Simulation summary

a single Ir adatom on Ir(111) with Zn in a quarter of its top layer by r2SCAN+rVV10 (remark: the added element's arrangement is assumed) -> distance to the nearest Ir atom (at the easiest hop's saddle) 2.35 Å, height above the clean surface's outermost atom (at the easiest hop's saddle) 1.53 Å, Bader charge (at the easiest hop's saddle) -0.21 e, magnitude of its Hirshfeld spin moment (at the easiest hop's saddle) 0.78 μB